[PBEsol] TiTaC2 (P4/mmm): density ρ = 10.04 g/cm3, ⟨dNN⟩ = 2.182 Å, unit-cell edge length a = 3.097 Å, unit-cell parameter c = 4.363 Å, mean distance between the tantalum site and the 6 closest atoms = 2.187 Å